Calculated properties

| formula | symmetry | theory | ratio of the second-greatest to the greatest of the three principal plasma energies | share of sunlight that a flat surface absorbs [%] | transmittance of daylight through a film 10 nm thick [%] | plasmonic quality −ε1/ε2 at 633 nm | reflectance at 633 nm [%] | contrast of the reflectance between polarisations at 633 nm [points] |
|---|---|---|---|---|---|---|---|---|
| Y4BaLi2Te6 | P3m1 | r²SCAN | 1 | 62 | 79 | 0.00 | 15 | 2 |
| BiLa4Te3 | Pm-3m | r²SCAN | 1 | 60 | 61 | 0.00 | 25 | 0 |
| ZrHg2Te2 | R3m | r²SCAN+rVV10 | 1 | 54 | 35 | 0.00 | 44 | 9 |
| HgMg4SiB4 | P-6m2 | r²SCAN | 1 | 30 | 36 | 1.09 | 68 | 41 |
| Ir2RhNi2 | C2/m | r²SCAN+rVV10 | 0.97 | 22 | 10 | 0.74 | 77 | 1 |
| 1T-TaS2 | P-3m1 | r²SCAN | 1 | 55 | 58 | 0.15 | 45 | 33 |
| Al4Hf3C6 | R-3m | r²SCAN | 1 | 63 | 56 | 0.00 | 35 | 1 |
| SnPdLi2 | F-43m | r²SCAN | 1 | 20 | 73 | 5.65 | 91 | 0 |
| TaC | P6_3/mmc | r²SCAN+rVV10 | 1 | 42 | 17 | 0.00 | 56 | 2 |
| W2Nb3S10 | P-3m1 | r²SCAN | 1 | 66 | 62 | 0.00 | 25 | 3 |
| C54 TiSi2 | - | r²SCAN | 0.99 | 46 | 23 | 0.00 | 49 | 1 |
| Al2Zn | Cmcm | r²SCAN | 0.90 | 8 | 9 | 3.24 | 93 | 0 |